DFT-r2SCAN run on Bi3SbTe2 in C2/c, monoclinic (remark: doubtful: it relaxed to a cell whose proportions differ from the given one's by over 8%) finished: lowest optical phonon at the zone centre (negative if imaginary) = 29.42 cm⁻¹
DFT-PBEsol run on Au2CuSn4 in C2/m, monoclinic finished: lowest optical phonon at the zone centre (negative if imaginary) = 37.84 cm⁻¹
DFT-PBEsol run on HgSnS in P21/m, monoclinic finished: lowest optical phonon at the zone centre (negative if imaginary) = 29.38 cm⁻¹
MACE-MPA-0 (machine-learned potential) run on GaBi2 in I4/mmm, tetragonal finished: lowest optical phonon at the zone centre (negative if imaginary) = 26.23 cm⁻¹